{"formula": "β-silicon nitride", "sg": "#176", "case": "started as P63", "xc": "GGA-PBEsol", "total energy with respect to the P63/m structure [meV/atom]": 0.00}